crystal & system & method & remark & result \\
\hline
amorphous In-Zn-O with In:Zn = 1:5 & metal with a share of the trapped electrons at interstitial H (charge -1; with two electrons trapped on metals) & r²SCAN & such values missed their lab check; a learned potential made the glass; most sites may ionize in a larger cell; some sites include a lasting rearrangement of the glass; most sites are probably less stable than at charge +1 & size of the quadrupole coupling C_Q of ⁶⁷Zn (mean over 30 sites where that is Zn) 22.4 MHz; size of the quadrupole coupling C_Q of ⁶⁷Zn (lowest of 30 sites where that is Zn) 7.5 MHz; size of the quadrupole coupling C_Q of ⁶⁷Zn (highest of 30 sites where that is Zn) 44.4 MHz; scatter (1σ) of the size of the quadrupole coupling C_Q of ⁶⁷Zn (over 30 sites where that is Zn) 11.9 MHz; size of the quadrupole coupling C_Q of ⁶⁷Zn (mean over the 6 sites where it's bonded to 2 O) 41.9 MHz; size of the quadrupole coupling C_Q of ⁶⁷Zn (mean over the 24 sites where it's bonded to 3 O) 17.6 MHz \\
amorphous mixed oxide of indium, gallium and zinc in the atomic proportions 4:2:3 & nearest metal to an H on metal at interstitial H (charge -1) & r²SCAN & such values missed their lab check; a learned potential made the glass; some sites include a lasting rearrangement of the glass; most sites probably have a lower form & size of the quadrupole coupling C_Q of ⁶⁷Zn (mean over 8 sites where that is Zn) 20.4 MHz; size of the quadrupole coupling C_Q of ⁶⁷Zn (lowest of 8 sites where that is Zn) 9.2 MHz; size of the quadrupole coupling C_Q of ⁶⁷Zn (highest of 8 sites where that is Zn) 33.2 MHz; scatter (1σ) of the size of the quadrupole coupling C_Q of ⁶⁷Zn (over 8 sites where that is Zn) 7.0 MHz; size of the quadrupole coupling C_Q of ⁶⁷Zn (mean over the 5 sites where it's bonded to 3 O and 1 H) 22.8 MHz \\
amorphous mixed oxide of indium, gallium and zinc in the atomic proportions 1:2:1 & metal with a share of the trapped electrons at an O vacancy (charge 0) & HSE06 on r2SCAN geometries & such values missed their lab check; a learned potential made the glass; some sites include a lasting rearrangement of the glass & size of the quadrupole coupling C_Q of ⁶⁷Zn (mean over 5 sites where that is Zn) 17.9 MHz; size of the quadrupole coupling C_Q of ⁶⁷Zn (lowest of 5 sites where that is Zn) 9.6 MHz; size of the quadrupole coupling C_Q of ⁶⁷Zn (highest of 5 sites where that is Zn) 29.7 MHz; scatter (1σ) of the size of the quadrupole coupling C_Q of ⁶⁷Zn (over 5 sites where that is Zn) 7.8 MHz; size of the quadrupole coupling C_Q of ⁷¹Ga (mean over 38 sites where that is Ga) 20.0 MHz; size of the quadrupole coupling C_Q of ⁷¹Ga (lowest of 38 sites where that is Ga) 6.4 MHz \\
amorphous Ga-Zn-O with Ga:Zn = 2:1 & metal atom (of those within 4 Å) whose 1s level changes most at interstitial H (charge +1) & LAK on r2SCAN geometries & such values missed their lab check; a learned potential made the glass; some sites include a lasting rearrangement of the glass & size of the quadrupole coupling C_Q of ⁶⁷Zn (mean over 13 sites where that is Zn) 26.5 MHz; size of the quadrupole coupling C_Q of ⁶⁷Zn (lowest of 13 sites where that is Zn) 10.9 MHz; size of the quadrupole coupling C_Q of ⁶⁷Zn (highest of 13 sites where that is Zn) 43.6 MHz; scatter (1σ) of the size of the quadrupole coupling C_Q of ⁶⁷Zn (over 13 sites where that is Zn) 8.9 MHz; size of the quadrupole coupling C_Q of ⁷¹Ga (mean over 19 sites where that is Ga) 18.8 MHz; size of the quadrupole coupling C_Q of ⁷¹Ga (lowest of 19 sites where that is Ga) 6.6 MHz \\
amorphous In-Zn-O with In:Zn = 1:3 & metal with a share of the trapped electrons at an O vacancy holding one H (charge -1; with two electrons trapped on metals) & LAK on r2SCAN geometries & such values missed their lab check; a learned potential made the glass; most sites may ionize in a larger cell; some sites aren't minima in HSE06; some sites include a lasting rearrangement of the glass; most sites are probably less stable than at charge +1 & size of the quadrupole coupling C_Q of ⁶⁷Zn (mean over 25 sites where that is Zn) 27.8 MHz; size of the quadrupole coupling C_Q of ⁶⁷Zn (lowest of 25 sites where that is Zn) 11.7 MHz; size of the quadrupole coupling C_Q of ⁶⁷Zn (highest of 25 sites where that is Zn) 45.5 MHz; scatter (1σ) of the size of the quadrupole coupling C_Q of ⁶⁷Zn (over 25 sites where that is Zn) 10.6 MHz; size of the quadrupole coupling C_Q of ⁶⁷Zn (mean over the 7 sites where it's bonded to 2 O) 41.4 MHz; size of the quadrupole coupling C_Q of ⁶⁷Zn (mean over the 3 sites where it's bonded to 2 O and 1 H) 23.7 MHz \\
amorphous mixed oxide of indium, gallium and zinc in the atomic proportions 1:3:6 & nearest metal to an H on metal at interstitial H (charge -1) & r²SCAN & such values missed their lab check; a learned potential made the glass; some sites include a lasting rearrangement of the glass; most sites probably have a lower form & size of the quadrupole coupling C_Q of ⁶⁷Zn (mean over 23 sites where that is Zn) 20.8 MHz; size of the quadrupole coupling C_Q of ⁶⁷Zn (lowest of 23 sites where that is Zn) 8.3 MHz; size of the quadrupole coupling C_Q of ⁶⁷Zn (highest of 23 sites where that is Zn) 42.8 MHz; scatter (1σ) of the size of the quadrupole coupling C_Q of ⁶⁷Zn (over 23 sites where that is Zn) 7.8 MHz; size of the quadrupole coupling C_Q of ⁶⁷Zn (mean over the 18 sites where it's bonded to 3 O and 1 H) 22.0 MHz; size of the quadrupole coupling C_Q of ⁶⁷Zn (mean over the 5 sites where it's bonded to 4 O and 1 H) 16.5 MHz \\
amorphous mixed oxide of indium, gallium and zinc in the atomic proportions 10:1:1 & metal atom (of those within 4 Å) whose 1s level changes most at an O vacancy (charge +2) & r²SCAN & such values missed their lab check; a learned potential made the glass; some sites aren't minima in HSE06; some sites include a lasting rearrangement of the glass & size of the quadrupole coupling C_Q of ⁶⁷Zn (mean over 5 sites where that is Zn) 30.8 MHz; size of the quadrupole coupling C_Q of ⁶⁷Zn (lowest of 5 sites where that is Zn) 22.0 MHz; size of the quadrupole coupling C_Q of ⁶⁷Zn (highest of 5 sites where that is Zn) 49.9 MHz; scatter (1σ) of the size of the quadrupole coupling C_Q of ⁶⁷Zn (over 5 sites where that is Zn) 11.5 MHz \\